DFT results

alpha-GaN, Li–Ge defect pair (Li_Ga–Ge_Ga), charge 0, spin 1/2, about Cs symmetry, nucleus: Ga with 4 N at 1.93 to 1.95 Å, 1.94 Å from the atom with the most spin | DD-PBE0 on HSE06 geometries (remark: the isotropic part lacks core polarization) | gallium-69 contact hyperfine constant: -91.9 MHz | ⁶⁹Ga anisotropic hyperfine parameter b (A∥ = a + 2b): -0.95 MHz